{"formula": "reaction MoH2Cp2* → MoHCp2* + H* on Mo(110) precovered with 4.6 NH per nm²", "case": "1.75 nm² cell", "xc": "rev-vdW-DF2", "remark": "this method missed its lab check on clean surfaces' barriers", "TS energy shift, covered minus clean surface, gas-referenced [eV]": 0.65}
{"formula": "the reaction NH3* + Cl* → NH2* + HCl* on Rh(211) precovered with 5.6 Cl per nm²", "case": "1.07 nm² cell", "xc": "rev-vdW-DF2", "remark": "this method missed its lab check on clean surfaces' barriers; the layer rearranges into a higher form than its reference, and a lower one may exist; the clean surface's value is doubtful", "TS energy shift, covered minus clean surface, gas-referenced [eV]": 0.54}
{"formula": "H elimination from adsorbed Ru(dmpd)2, Ru(dmpd)2* → Ru(CH₃C(CH)CHC(CH₂)CH₃)(dmpd)* + H*, on Ru(10-15) at a NH precoverage of 5.9 nm⁻²", "case": "1.69 nm² cell, dmpd: 2,4-dimethylpentadienyl", "xc": "r2SCAN+rVV10//rev-vdW-DF2", "remark": "the same calculation in rev-vdW-DF2 missed its lab check on clean surfaces' barriers; the layer rearranges into a higher form than its reference, and a lower one may exist; the search may have missed a lower arrangement of the layer; it binds differently on the clean surface", "TS energy shift, covered minus clean surface, gas-referenced [eV]": 3.32}
{"formula": "reaction Ir(EtCp)(cod)* → Ir(cyclo[C(CHCH3)CHCHCHCH])(cod)* + H* on Ir(211) precovered with 7.7 O per nm²", "case": "1.82 nm² cell, cod: 1,5-cyclooctadiene", "xc": "rev-vdW-DF2", "remark": "this method missed its lab check on clean surfaces' barriers; the clean surface was searched harder than the layer; it binds differently on the clean surface", "TS energy shift, covered minus clean surface, gas-referenced [eV]": 2.56}
{"formula": "reaction H2* + Cl* → HCl* + H* on Si-terminated Mo3Si(110) precovered with 8.9 Cl per nm²", "case": "1.35 nm² cell", "xc": "optB88-vdW//rev-vdW-DF2", "remark": "the same calculation in rev-vdW-DF2 missed its lab check on clean surfaces' barriers; the layer rearranges into a higher form than its reference, and a lower one may exist; the barrier may be too low, as DFT didn't follow the whole path; it binds differently on the clean surface", "TS energy shift, covered minus clean surface, gas-referenced [eV]": 1.46}
{"formula": "reaction H2* + Cl* → HCl* + H* on Si-terminated TaSi2(10-12) precovered with 9.2 Cl per nm²", "case": "1.53 nm² cell", "xc": "r2SCAN+rVV10//rev-vdW-DF2", "remark": "the same calculation in rev-vdW-DF2 missed its lab check on clean surfaces' barriers; the layer has a lower arrangement that the search missed; the surface itself rearranges; may include a further rebuilding of the surface; the layer is metastable", "TS energy shift, covered minus clean surface, gas-referenced [eV]": 1.46}
{"formula": "the reaction Ru(Me-amd)2(CO)2* → Ru(CH3NC(CH3)NCH2)(Me-amd)(CO)2* + H* on Al-terminated RuAl(100) precovered with 13.6 H per nm²", "case": "1.61 nm² cell, Me-amd: N,N'-dimethylacetamidinate", "xc": "rev-vdW-DF2", "remark": "this method missed its lab check on clean surfaces' barriers; it binds differently on the clean surface", "TS energy shift, covered minus clean surface, gas-referenced [eV]": -1.96}
{"formula": "reaction Si2H6* → SiH3SiH2* + H* on Si-terminated PtSi(011) (axes b < a < c) precovered with 3.8 CH2CHCH2 per nm²", "case": "1.58 nm² cell", "xc": "rev-vdW-DF2", "remark": "this method missed its lab check on clean surfaces' barriers; the saddle has no imaginary mode on a rigid slab; the barrier may be too low, as DFT didn't follow the whole path; it binds differently on the clean surface", "TS energy shift, covered minus clean surface, gas-referenced [eV]": 0.29}